Calculated properties

r2SCAN predicts that delafossite ScCuO2 (R-3m) (uniaxial [1-100] strain of -2.4%) has a strain energy E_s of 4.341 meV/atom and an axial stress under uniaxial loading (tensile positive) of -4.551 GPa.
r2SCAN gives 27R-SiC (R3m) (+0.8% (0001) biaxial strain) a strain energy E_s of 2.532 meV/atom and an avg. in-plane stress (+ = tension) of 4.833 GPa.
PBEsol predicts that S2 Si1 (Pna21) (+0.75% (001) biaxial strain) has a strain energy E_s of 0.483 meV/atom and an avg. in-plane stress (+ = tension) of 0.472 GPa.
PET-OMat-S (machine-learned potential) gives F6 Fe1 Li1 (R-3) (under +5.4% shear between [0001] and [11-20]) a strain energy E_s of 2.094 meV/atom and a shear stress τ of 1.022 GPa.
r²SCAN+SOC gives MgLi2SiTe4 (I-42m) (+2% uniaxial strain along [100]) a strain energy E_s of 0.887 meV/atom and an axial stress under uniaxial loading (tensile positive) of 0.481 GPa.
SevenNet-l3i5 (machine-learned potential) predicts that Mg2 Se4 Te1 Zn3 (R3m) (-3.6% [1-100] uniaxial strain, lateral dimensions fixed) has a strain energy E_s of 7.858 meV/atom and an axial stress under uniaxial loading (tensile positive) of -2.669 GPa.
GFN1-xTB (tight binding) predicts that 4H-Ge (P63/mmc) (-0.8% uniaxial strain along [11-20]) has a strain energy E_s of 0.453 meV/atom and an axial stress under uniaxial loading (tensile positive) of -0.724 GPa.
r2SCAN predicts that 2H-AlP (+1% (0001) biaxial strain) has a strain energy E_s of 2.590 meV/atom and an avg. in-plane stress (+ = tension) of 2.007 GPa.
rev-vdW-DF2 predicts that r-BN (R3m) (+0.75% biaxial strain in the (0001) plane) has a strain energy E_s of 3.242 meV/atom and an avg. in-plane stress (+ = tension) of 7.825 GPa.
MS2 gives Al3 As3 Ga1 Sb1 (P3m1) (-2.4% (0001) biaxial strain) a strain energy E_s of 14.60 meV/atom and an avg. in-plane stress (+ = tension) of -4.081 GPa.
r2SCAN predicts that Al1 As2 B1 (P-4m2) (+1% (001) biaxial strain) has a strain energy E_s of 1.999 meV/atom and an avg. in-plane stress (+ = tension) of 1.755 GPa.
SevenNet-0 (machine-learned potential) predicts that LaNb2Ru3 (P4/mmm) (+2.4% biaxial strain in the (100) plane) has a strain energy E_s of 8.841 meV/atom and an avg. in-plane stress (+ = tension) of 3.372 GPa.
PBEsol gives Al3 As3 In1 P1 (Pmm2) (uniaxial [010] strain of -3%) a strain energy E_s of 6.912 meV/atom and an axial stress under uniaxial loading (tensile positive) of -3.189 GPa.
r²SCAN+D3(BJ) gives B1 Cl1 Se1 (Amm2) (uniaxial [010] strain of +1%) a strain energy E_s of 0.109 meV/atom and an axial stress under uniaxial loading (tensile positive) of 0.141 GPa.
PBEsol gives Ba3 Lu4 O9 (R3) (uniaxial [1-100] strain of -0.75%) a strain energy E_s of 0.448 meV/atom and an axial stress under uniaxial loading (tensile positive) of -1.207 GPa.
PET-OMat-S (machine-learned potential) predicts that Cu1 Mg4 Rh1 (I422) (under +4.5% shear between [110] and [001]) has a strain energy E_s of 3.409 meV/atom and a shear stress τ of 1.324 GPa.
r2SCAN gives Ag1 Cu1 S1 Si1 Te3 Zn1 (P1) (-1.6% (001) biaxial strain) a strain energy E_s of 2.689 meV/atom and an avg. in-plane stress (+ = tension) of -1.059 GPa.
r²SCAN-L gives VAu4 (I4/mmm) (-3% biaxial strain in the (001) plane) (remark: doubtful) a strain energy E_s of 12.71 meV/atom.
PBEsol gives As1 Ga3 P2 (P3m1) (-1.5% (0001) biaxial strain) a strain energy E_s of 5.875 meV/atom and an avg. in-plane stress (+ = tension) of -2.927 GPa.
GFN1-xTB (tight binding) predicts that Mo2 S5 Te1 W1 (P3m1) (+0.5% (0001) biaxial strain) (remark: doubtful: it relaxed to a cell whose proportions differ from the given one's by over 8%) has a strain energy E_s of 0.541 meV/atom and an avg. in-plane stress (+ = tension) of 0.985 GPa.
SG4 predicts that Li1 P1 Sr1 (P-6m2) (+2.4% (11-20) biaxial strain) has a strain energy E_s of 7.536 meV/atom and an avg. in-plane stress (+ = tension) of 2.294 GPa.
vdW-DF2 gives Ga1 In2 P3 (I-4m2) (-2.25% biaxial strain parallel to (001), zero out-of-plane strain) a strain energy E_s of 9.586 meV/atom and an avg. in-plane stress (+ = tension) of -2.736 GPa.
PET-MAD-S 1.6 (machine-learned potential) predicts that Au2 Rh1 Sc1 (P4/mmm) (+3% [110] uniaxial strain, lateral dimensions fixed) has a strain energy E_s of 7.378 meV/atom and an axial stress under uniaxial loading (tensile positive) of 4.674 GPa.
PBEsol predicts that wurtzite CdSe (+1.6% (11-20) biaxial strain) has a strain energy E_s of 2.824 meV/atom and an avg. in-plane stress (+ = tension) of 1.145 GPa.
MACE-MPA-0 (machine-learned potential) predicts that Pb3Sn3SeS5 (Cm) (+1.5% biaxial strain in the (100) plane) has a strain energy E_s of 1.314 meV/atom and an avg. in-plane stress (+ = tension) of 0.479 GPa.
optB88-vdW gives ordered SrSe0.8Te0.2 (Immm) (uniaxial [001] strain of +1.2%) a strain energy E_s of 0.878 meV/atom and an axial stress under uniaxial loading (tensile positive) of 0.734 GPa.
PET-MAD-S 1.6+D3(BJ) (machine-learned potential) gives zinc blende HgTe (+1.2% (001) biaxial strain) a strain energy E_s of 0.636 meV/atom and an avg. in-plane stress (+ = tension) of 0.272 GPa.
GFN1-xTB (tight binding) predicts that Ge1 Si2 (I-4m2) (+2.4% [001] uniaxial strain, lateral dimensions fixed) has a strain energy E_s of 4.750 meV/atom and an axial stress under uniaxial loading (tensile positive) of 2.732 GPa.
PET-OMat-S (machine-learned potential) predicts that chalcopyrite-type CuPN2 (uniaxial [001] strain of +1.6%) has a strain energy E_s of 1.466 meV/atom and an axial stress under uniaxial loading (tensile positive) of 3.068 GPa.
r2SCAN gives C2 Si1 Ti1 (P63mc) (-3% (10-10) biaxial strain) a strain energy E_s of 24.34 meV/atom and an avg. in-plane stress (+ = tension) of -11.20 GPa.
MACE-MPA-0 (machine-learned potential) predicts that pyrochlore Lu2V2O7 (Fd-3m) (-2.4% uniaxial strain along [110]) has a strain energy E_s of 4.553 meV/atom and an axial stress under uniaxial loading (tensile positive) of -5.430 GPa.
r²SCAN+D3(BJ)-ATM gives Ag3 Al2 Ga1 Li3 Sc3 (Imm2) (+0.5% (001) biaxial strain) a strain energy E_s of 0.302 meV/atom and an avg. in-plane stress (+ = tension) of 0.586 GPa.